{"compound": "tetragonal ordered Hf₀.₅Ti₀.₅N", "space_group": "I4₁/amd", "system": "neutral titanium vacancy (V_Ti), 32-site supercell, all Δμ = 0 relative to the elemental phases", "method": "PBEsol", "formation energy [eV]": 2.92}
{"compound": "β-SrCN₂", "system": "(11-20) surface, t_film = 7.9 Å", "method": "r2SCAN+rVV10", "electron affinity (EA) [eV]": 1.27}
{"compound": "trigonal ordered HfSe₁.₈Te₀.₂", "space_group": "P3m1", "system": "chlorine substitutional on selenium (Cl_Se) (site 1 of 9), site fraction 1/27", "method": "r2SCAN+D3(BJ)", "cell parameter a [angstrom]": 3.761, "lattice constant c [angstrom]": 31.39, "average distance from the impurity site to the 3 nearest atoms [angstrom]": 2.712, "atomic volume change ΔΩ/Ω0 [%]": -0.471}
{"compound": "tetragonal TiMoN", "space_group": "I4₁md", "system": "(110) surface, t_film = 5.9 Å", "method": "r2SCAN+rVV10", "remark": "doubtful: it includes the strain energy of another functional's geometry", "surface energy [J m-2]": 3.14}
{"compound": "tetragonal Hf₂Pd₉Sn", "space_group": "P4/mmm", "system": "neutral hafnium vacancy (V_Hf), simulation box of 24 atoms", "method": "r2SCAN", "electronic DOS in a window of about ±0.4 eV centered on the Fermi energy [states/eV per atom]": 0.554}
{"compound": "monoclinic InGaSSe", "space_group": "Cm", "method": "HSE06@PBE", "calculated direct band gap [eV]": 2.268}
{"compound": "CaB2SnO6", "space_group": "R-3", "system": "neutral H interstitial, 40-atom cell", "method": "HSE06", "remark": "doubtful: the result may have an error that comes from the set-up or the analysis", "maximum local spin moment [μB]": 0.141}
{"compound": "trigonal Mn₄FeGe₃", "space_group": "P-31m", "system": "neutral iron vacancy (V_Fe), simulation box of 32 atoms", "method": "r2SCAN", "average outward relaxation of the first-neighbor shell around the defect [angstrom]": -0.046, "maximum atomic displacement in the host lattice [angstrom]": 0.068}
{"compound": "orthorhombic RuNi₅", "space_group": "Pmmn", "system": "(010) surface, t_film = 11.2 Å", "method": "r2SCAN+rVV10", "magnetization M [μB/atom]": 0.94}
{"compound": "CaZn3Ge2", "space_group": "C2/m", "system": "(100) surface, 21.5 Å film", "method": "r2SCAN+rVV10", "electronic DOS in a window of about ±0.2 eV centered on the Fermi energy [states/eV per atom]": 0.245}
{"compound": "tetragonal AgTaO₃", "system": "(101) surface, t_film = 9.6 Å", "method": "SCAN+rVV10", "calculated direct band gap [eV]": 2.373}
{"compound": "MAX-phase Mo₂GaC", "system": "lithium substitutional on molybdenum (Li_Mo), site fraction 1/16", "method": "r2SCAN-L", "remark": "doubtful: it includes the strain energy of another functional's geometry", "substitution energy E_sub [eV]": -0.45}
{"compound": "trigonal LaRuSbO₆", "space_group": "P312", "method": "sX-LDA", "maximum local spin moment [μB]": 1.788}
{"compound": "tetragonal Sc₂AgGa₂", "space_group": "P4/mbm", "system": "(100) surface, t_film = 13.4 Å", "method": "LDA", "electronic DOS in a window of about ±0.2 eV centered on the Fermi energy [states/eV per atom]": 0.914}
{"compound": "monoclinic K₄H₂ClBr", "space_group": "P2/m", "system": "neutral hydrogen vacancy (V_H) (site 2 of 2), simulation box of 32 atoms", "method": "r2SCAN", "average outward relaxation of the first-neighbor shell around the defect [angstrom]": 0.096, "maximum atomic displacement in the host lattice [angstrom]": 0.113}
{"compound": "Mg7CdGe4O16", "space_group": "Cmm2", "system": "close pair", "method": "OFR2", "remark": "doubtful: it includes the strain energy of another functional's geometry", "E(pair) − E(isolated defects) [eV]": -0.081}